Simulation summary

Compound	Space group	Case	Method	Remark	Result
2H-aluminium nitride	-	point defect P_Al, most favourable atomic arrangement for each defect charge	HSE	not checked against measurements	lowest eigenvalue of the elastic dipole tensor in charge state -2, with the Fermi level at the VBM (positive for lattice expansion) 9.5 eV; second-largest principal value of the elastic dipole tensor Pij at q = -2 with the Fermi level at the valence band edge (positive sign for expansion) 13.1 eV; most positive principal value of the elastic dipole tensor for charge state -2, Fermi level pinned at the VBM (positive for an expansive defect) 23.7 eV
4H-SiC	P63mc	Rh on Si's site, in its lowest form at each charge	DD-r2SCAN	not checked against measurements	lowest eigenvalue of the elastic dipole tensor in charge state +1, with the Fermi level at the VBM (positive for lattice expansion) 3.6 eV; second-largest principal value of the elastic dipole tensor Pij at q = +1 with the Fermi level at the valence band edge (positive sign for expansion) 7.5 eV; most positive principal value of the elastic dipole tensor for charge state +1, Fermi level pinned at the VBM (positive for an expansive defect) 7.5 eV
argutite (germanium(IV) oxide)	-	V_O-V_O, most favourable atomic arrangement for each defect charge	DD-r2SCAN	the supercell may bias an open shell's anisotropy; not checked against measurements	lowest eigenvalue of the elastic dipole tensor in charge state +1, with the Fermi level at the VBM (positive for lattice expansion) -8.1 eV; second-largest principal value of the elastic dipole tensor Pij at q = +1 with the Fermi level at the valence band edge (positive sign for expansion) 8.6 eV; most positive principal value of the elastic dipole tensor for charge state +1, Fermi level pinned at the VBM (positive for an expansive defect) 12.2 eV
anatase TiO2	I41/amd	Y on Ti's site, in its lowest form at each charge	DD-r2SCAN	not checked against measurements	lowest eigenvalue of the elastic dipole tensor in charge state -1, with the Fermi level at the VBM (positive for lattice expansion) 18.3 eV; second-largest principal value of the elastic dipole tensor Pij at q = -1 with the Fermi level at the valence band edge (positive sign for expansion) 21.9 eV; most positive principal value of the elastic dipole tensor for charge state -1, Fermi level pinned at the VBM (positive for an expansive defect) 21.9 eV
beta-trisilicon tetranitride	-	point defect Pt_i, most favourable atomic arrangement for each defect charge	HSE	not checked against measurements	lowest eigenvalue of the elastic dipole tensor in charge state -2, with the Fermi level at the VBM (positive for lattice expansion) 3.6 eV; second-largest principal value of the elastic dipole tensor Pij at q = -2 with the Fermi level at the valence band edge (positive sign for expansion) 3.6 eV; most positive principal value of the elastic dipole tensor for charge state -2, Fermi level pinned at the VBM (positive for an expansive defect) 13.5 eV
diamond cubic elemental silicon	#227	B_Si-C_i, most favourable atomic arrangement for each defect charge	DD-r2SCAN	-	lowest eigenvalue of the elastic dipole tensor in charge state +1, with the Fermi level at the VBM (positive for lattice expansion) -7.7 eV; second-largest principal value of the elastic dipole tensor Pij at q = +1 with the Fermi level at the valence band edge (positive sign for expansion) -7.7 eV; most positive principal value of the elastic dipole tensor for charge state +1, Fermi level pinned at the VBM (positive for an expansive defect) 8.8 eV
alpha-Al2O3	R-3c	C on Al's site next to F on O's site, in its lowest form at each charge	r²SCAN	not checked against measurements	P_min (q = 0), lowest principal value of the elastic dipole tensor Pij (P > 0 for expansion) -1.6 eV; middle principal value of the elastic dipole tensor Pij at q = 0 (positive = expands the crystal) -0.6 eV; largest principal value of the elastic dipole tensor in charge state 0 (positive for lattice expansion) 6.4 eV
MnP-type nickel monosilicide	#62	point defect Mo_Ni	GGA-PBEsol	not checked against measurements	lowest principal elastic dipole moment (positive sign: defect expands the lattice) 6.0 eV; P2, elastic dipole tensor eigenvalue with P1 ≤ P2 ≤ P3 (positive for expansion) 9.2 eV; highest principal component of the elastic dipole tensor, P_max (positive for expansion of the host) 11.8 eV
baddeleyite-type hafnium(IV) oxide	-	point defect As_Hf, most favourable atomic arrangement for each defect charge	HSE	not checked against measurements	lowest eigenvalue of the elastic dipole tensor in charge state -1, with the Fermi level at the VBM (positive for lattice expansion) 3.7 eV; second-largest principal value of the elastic dipole tensor Pij at q = -1 with the Fermi level at the valence band edge (positive sign for expansion) 6.4 eV; most positive principal value of the elastic dipole tensor for charge state -1, Fermi level pinned at the VBM (positive for an expansive defect) 11.6 eV
β-gallium sesquioxide	#12	Cl_O-Li_Ga, most favourable atomic arrangement for each defect charge	DD-r2SCAN	the supercell may bias an open shell's anisotropy; not checked against measurements	P_min (q = 0), lowest principal value of the elastic dipole tensor Pij (P > 0 for expansion) 10.5 eV; middle principal value of the elastic dipole tensor Pij at q = 0 (positive = expands the crystal) 11.0 eV; largest principal value of the elastic dipole tensor in charge state 0 (positive for lattice expansion) 11.8 eV
fcc copper	-	Cr_Cu-V_Cu, at the energy minimum of the migration path	RPBE	a rival form or path lies close; the same calculation in PBEsol missed its lab check	lowest principal elastic dipole moment (positive sign: defect expands the lattice) -1.4 eV; P2, elastic dipole tensor eigenvalue with P1 ≤ P2 ≤ P3 (positive for expansion) -0.2 eV; highest principal component of the elastic dipole tensor, P_max (positive for expansion of the host) 0.5 eV
L12 scandium trialuminide	-	point defect Ni_Al	RPBE	not checked against measurements	lowest principal elastic dipole moment (positive sign: defect expands the lattice) -4.2 eV; P2, elastic dipole tensor eigenvalue with P1 ≤ P2 ≤ P3 (positive for expansion) -2.3 eV; highest principal component of the elastic dipole tensor, P_max (positive for expansion of the host) -2.3 eV
monoclinic zirconium(IV) oxide	-	Ge_Zr-F_i, most favourable atomic arrangement for each defect charge	r²SCAN	not checked against measurements	lowest eigenvalue of the elastic dipole tensor in charge state -1, with the Fermi level at the VBM (positive for lattice expansion) -9.9 eV; second-largest principal value of the elastic dipole tensor Pij at q = -1 with the Fermi level at the valence band edge (positive sign for expansion) -3.3 eV; most positive principal value of the elastic dipole tensor for charge state -1, Fermi level pinned at the VBM (positive for an expansive defect) 7.3 eV
α-germanium	-	point defect Zr_i, at the energy minimum of the migration path	GGA-PBEsol	the same calculation in r2SCAN missed its lab check	lowest eigenvalue of the elastic dipole tensor in charge state +2, with the Fermi level at the VBM (positive for lattice expansion) 10.1 eV; second-largest principal value of the elastic dipole tensor Pij at q = +2 with the Fermi level at the valence band edge (positive sign for expansion) 10.1 eV; most positive principal value of the elastic dipole tensor for charge state +2, Fermi level pinned at the VBM (positive for an expansive defect) 13.1 eV
cubic Ni (nickel)	#225	Al_Ni-V_Ni, at the energy minimum of the migration path	RPBE	a rival form or path lies close; this method missed its lab check	lowest principal elastic dipole moment (positive sign: defect expands the lattice) -3.0 eV; P2, elastic dipole tensor eigenvalue with P1 ≤ P2 ≤ P3 (positive for expansion) -2.4 eV; highest principal component of the elastic dipole tensor, P_max (positive for expansion of the host) -1.7 eV
wurtzite gallium mononitride	#186	Li_Ga-O_N, most favourable atomic arrangement for each defect charge	DD-r2SCAN	not checked against measurements	P_min (q = 0), lowest principal value of the elastic dipole tensor Pij (P > 0 for expansion) -0.7 eV; middle principal value of the elastic dipole tensor Pij at q = 0 (positive = expands the crystal) 3.4 eV; largest principal value of the elastic dipole tensor in charge state 0 (positive for lattice expansion) 3.9 eV